Computed values

DD-PBE0 gives missing oxygen atom in amorphous In-Sn oxide with an In-to-Sn atomic ratio of 5:1 (site average) (remark: a learned potential made the glass; not checked against measurements) a minimum one-hop energy barrier for vacancy migration, charge +2 of 0.70 eV.

DFT-r2SCAN predicts that substitutional Ru on Al sites at the Al3Sc(111)/O-terminated α-quartz SiO2(0001) coincidence interface (Al-site substitutional solute 2.8 Å off the interface plane, 1 solute per 0.87 nm², 3:4 surface-cell ratio, 30° in-plane rotation, SiO2 under 1.7% and 1.7% strain) (remark: not checked against measurements; an idealized interface, with no sites tried inside the SiO2; the partner has distorted; a lower structure may exist) has a solute binding energy relative to a substitutional site in bulk Al3Sc, negative if bound of -0.09 eV.

transition-state theory on HSE06-D3(BJ)//r²SCAN+rVV10 predicts that the reaction O-Cu(hfac)* + H2O → O-Cu(OH)* + Hhfac (co-reactant's ligand exchange; following O-H* + Cu(hfac)2 → O-Cu(hfac)* + Hhfac; the grafted Cu is bonded to one O of the surface) on hydroxylated α-cristobalite SiO2(101) with 4.9 single silanols per nm² (cell cross-section 1.63 nm² parallel to the surface) (remark: r2SCAN+rVV10 missed its lab check on barriers; a higher saddle may lie on the way; the products lie above the transition state) has a log10 of the rate constant in s⁻¹ from the adsorbed state at 400 °C of 3.7.

LAK on r²SCAN geometries predicts that an O atom (bonded to 2 Ga and 1 Zn; 3.70 Å from the defect) at interstitial H (charge -1; as a hydroxyl; nearest metals Ga at 2.2 Å, Ga at 2.2 Å, Zn at 2.4 Å, Ga at 2.9 Å and Ga at 3.1 Å) in a-GaZnO (Ga:Zn = 2:1) (remark: such values missed their lab check; a learned potential made the glass; metals trap two of the electrons) has a ¹⁷O QCC (C_Q) of 4.84 MHz.

DFT-r2SCAN gives the noncentrosymmetric orthorhombic Pca2₁ polymorph of Hf0.5Zr0.5O2 ((011) film, -2% biaxial strain, Hf16Zr16O64 SQS cell, homogeneous polarization switching with polar and spacer layers interchanged) (remark: the same calculation in r2SCAN+rVV10 missed its lab check; real films switch at far lower fields) an intrinsic Ec from the steepest slope of the path (forward) of 12.7 MV/cm and an Ec,int from the path's maximum slope, backward direction of 12.8 MV/cm.

ωB97M-V/SMD//B3LYP-D4 with no outer waters predicts that [Ru(C2O4)3]³⁻(aq) (octahedral, doublet, ligand bound by 6 carboxyl O; ligand, in any protonation state: oxalate) has a highest occupied molecular orbital (HOMO) energy of -8.585 eV, a lowest unoccupied molecular orbital (LUMO) energy (state may be diffuse) of -0.428 eV, a continuum solvation energy of -1385.7 kJ mol⁻¹ and a μ (center-of-mass origin) of 0.04 D.

harmonic transition-state theory on RPBE//rev-vdW-DF2 predicts that the reaction Mo(CH2CHCH2)Cp(CO)* → Mo(CH2CHCH2)(Cp)* + CO* on Mo(321) (remark: an adsorbate's ring lies on the surface, and has nearly left its metal; the barrier may be too low, as DFT didn't follow the whole path) has a 200 °C forward rate constant, log10(k/s⁻¹) of 6.2, a 300 °C forward rate constant, log10(k/s⁻¹) of 7.4 and a 400 °C forward rate constant, log10(k/s⁻¹) of 8.3.

r²SCAN+rVV10 gives the etch step (*Ge)2(*GeH)Ge(OH) + H2O(g) + NH3(g) → (*Ge)2Ge(OH)2 + *GeH2 + NH3(g) (H2O breaking the Ge-Ge dimer bond, with NH3 as the proton's relay) on Ge(100)-(2×1), with one H on each dimer atom (1.28 nm² cell) (remark: other bonds change too) a d(Ge–O) of the new bond in the product of 1.80 Å and a d(Ge–H) of the new bond in the product of 1.53 Å.

DFT-r2SCAN gives the H-decorated V_O near the interface between Al2SiO5 and GaN(0001) (a-Al2SiO5/GaN(000-1) N-face, interface 2, 1.1 Å into the a-Al2SiO5) (remark: one site in one model; a lower structure may be missing; the passivant doesn't stay bonded at the defect; includes a wider rearrangement of the stack; its depth differs with its charge; not checked against measurements) a binding energy (BE) relative to gas-phase atomic H (EF − E_VBM = 0 in GaN, positive means bound) of 4.71 eV and a binding energy with respect to free atomic hydrogen for a mid-gap Fermi level in GaN (positive means favourable) of 3.53 eV.

LAK on r²SCAN geometries predicts that an O atom (bonded to 4 In; 3.26 Å from the defect) at an O vacancy (charge 0; the missing O was bonded to 4 In; nearest metals In at 2.0 Å, In at 2.2 Å, In at 2.5 Å, In at 2.5 Å and In at 3.4 Å) in amorphous In2O3 (remark: such values missed their lab check; a learned potential made the glass; it may ionize in a larger cell) has a ¹⁷O QCC (C_Q) of 2.00 MHz.

PBEsol with a finer k-mesh on r²SCAN+rVV10 geometries gives the Cr(001)/P4mm-PbTiO3(001)/Cr(001) junction in short circuit (16 cation planes thick, ending in TiO2 below and PbO above, bcc Cr strained to fit the film, abrupt single-domain model) (remark: not checked against measurements; an energy is sensitive to spin) an energy difference between polarization states (up minus down) of 0.87 J/m2.

LAK on r²SCAN geometries predicts that a Zn atom (bonded to 3 O and 1 H; to 4 O without the defect; 1.72 Å from the defect) at an O vacancy holding two H (charge +2; as one H on metal and a hydroxyl; the missing O was bonded to 4 Zn; nearest metals Zn at 1.7 Å, Zn at 2.0 Å, Zn at 2.2 Å, Zn at 2.6 Å and In at 3.1 Å) in a-InZnO (In:Zn = 1:5) (remark: such values missed their lab check; a learned potential made the glass; includes a lasting rearrangement of the glass) has an electric quadrupole interaction constant C_Q(⁶⁷Zn) of 18.4 MHz.

r²SCAN+rVV10//rev-vdW-DF2 gives PF3-precovered (3.0 nm⁻²), Si-terminated Mo3Si(110) with adsorbed Si2Cl6 (1.35 nm² of surface per periodic cell) (remark: the same calculation in rev-vdW-DF2 missed its lab check on clean surfaces) an adsorption energy E_ads (negative = bound) of -0.67 eV.

DFT-r2SCAN gives the F-O pair (F off-centre on a vacant Si site and O off-centre on a vacant Ni site) in NiSi (Pnma, #62) (MnP type structure, 96-site supercell, 4.93 Å apart, on lattice sites 3.75 Å apart, sharing no host neighbours, F beside 3 Ni, O beside 3 Si) a d_min(O-Si) of 1.74 Å and a distance of the oxygen atom from its nominal lattice position of 1.17 Å.

LAK on r²SCAN geometries predicts that an O atom (bonded to 2 In and 1 Ga; 3.95 Å from the defect) at an O vacancy (charge +2; the missing O was bonded to 1 In and 2 Ga; nearest metals Ga at 1.9 Å, In at 2.0 Å, Ga at 2.2 Å, In at 2.9 Å and Ga at 3.6 Å) in a-InGaZnO (In:Ga:Zn = 2:3:1) (remark: such values missed their lab check; a learned potential made the glass; includes a lasting rearrangement of the glass) has a ¹⁷O QCC (C_Q) of 2.88 MHz.

HSE06 ΔSCF on r²SCAN geometries gives Be on Ga's site next to Si on Ga's site in zinc-blende GaAs (F-43m) (charge 0, atom: Be with 4 As at 2.28 to 2.34 Å, part of the defect) (remark: such values missed their lab check, which had only other elements; one k-point can split like atoms by about 0.3 eV) a Be 1s XPS chemical shift vs. Be on the Ga site (q = -1) of 0.31 eV.

DD-r²SCAN predicts that the complex formed by a vacancy on the Se sublattice and a vacancy on the Zn sublattice in ZnSe (most favourable atomic arrangement for each defect charge) (remark: not checked against measurements) has a min eig(Pij), elastic dipole tensor, q = -2, EF − E_VBM = 0 (positive for expansion) of -18.6 eV, an intermediate principal component of the defect elastic dipole in charge state -2, Fermi energy at the valence-band maximum, positive for a defect that expands the host of -18.6 eV and a maximum eigenvalue of the elastic dipole tensor Pij for q = -2 and EF = E_VBM (positive = expansive) of -11.4 eV.

DFT-r2SCAN gives an O atom (of a hydroxyl; neighbours Zn at 1.90 Å (which has 4 O), In at 2.14 Å (5 O); H at 0.972 Å; 0.97 Å from the defect) at interstitial H (charge +1; as a hydroxyl; nearest metals Zn at 2.5 Å, In at 2.7 Å, Zn at 3.0 Å, Zn at 3.1 Å and Ga at 3.4 Å) in amorphous InGaZnO4 with a low mass density of 5.24 g cm⁻³ (remark: not checked against measurements; a learned potential made the glass; includes a lasting rearrangement of the glass; without the cell's charged background, about 0.2 eV higher per unit of positive charge; with the core hole its sign may differ) an initial-state O 1s core-level shift (CLS) from the mean O binding energy in the defect-free film of 0.24 eV and an initial-state ΔBE(O 1s) vs. the same atom without the defect of 0.84 eV.

RPBE on rescaled r²SCAN geometries predicts that a free-standing 0.69 nm thick (010) film of PdSi (Pnma) (4 atomic layers, 300 K, current along [100]) (remark: not checked against measurements) has a ballistic conductance per unit width G/W of 5.04 G₀/nm, an area-normalized ballistic conductance of 0.560 ×10¹⁵ S/m², a ballistic conductance per unit area relative to bulk of 0.964 and a σ/σ_bulk in the constant relaxation time approximation with τ = τ_bulk of 0.705.

ωB97X-D3(BJ) predicts that the gas-phase ligand exchange MoH2Cp2 + Al(CH3)3 → MoH2(CH3)Cp + Al(CH3)2Cp has a reaction entropy ΔSr (298 K, 1 bar) of 40.2 J/(mol K).

ωB97M-V/C-PCM//B3LYP-D4 gives Al–As bond cleavage in AlCl2(H2O)-AsH2 (a cluster model of AlAs) by OH⁻ in aqueous solution (3 additional explicit water molecules, 1 M etchant, hydrolysis) (remark: this method missed its lab check; includes the metal's uptake of water; the metal may hold too few waters) a G(reactant complex) − G(separated reactants) at 25 °C of -98.4 kJ mol⁻¹, a Gibbs energy of the first transition state relative to the separated reactants, Al-As breaks, 25 °C of -69.3 kJ mol⁻¹, a Gibbs energy of the intermediate relative to the separated reactants, with the bond broken and no new group other than water on the metal, 25 °C of -91.8 kJ mol⁻¹ and a relative free energy of the product complex (PC) at 25 °C, with the sum of the isolated reactants set to zero of -170.3 kJ mol⁻¹.

r²SCAN+rVV10 gives the zinc-blende phase of AlN in which calcium substitution for 6.25% of the cations is compensated by vacancies on 2.08% of the nitrogen sublattice (fully relaxed Al45Ca3N47 supercell, one special quasi-random structure) (remark: the same calculation in HSE06 missed its lab check) a calculated band gap (counting any defect levels) of 0.88 eV.

DLPNO-CCSD(T)/CBS//B3LYP-D4 plus ωB97M-V/SMD solvation with no outer waters and a literature proton hydration energy gives the dissociation of aqueous [Au(HSO4)(H2O)3]²⁺ into [Au(HSO4)(OH)(H2O)2]⁺ and H⁺ (ligand, in any protonation state: sulfate) (remark: the same calculation in ωB97M-V/SMD missed its lab check; the method's mean absolute error on like measurements is 4.4 log units) an ionisation constant pKa at 25 °C of -17.7.

r²SCAN+rVV10 gives the HfSSe/HfSe2 heterobilayer (HfSSe on top, Se-Hf-S from the bottom) with the top layer slid 5/6 of the long cell diagonal from AbC CaB stacking (site labels read bottom to top with capitals for anions, layers strained to one common lattice, AbC AbC stacking at 1/3) (remark: not checked against measurements) an E − E(AbC AbC) of 55.33 meV per unit cell, a d_int (distance between the layers' facing atomic planes) of 3.514 Å and an electrostatic potential offset between vacuum plateaus (top minus bottom) of 70.5 mV.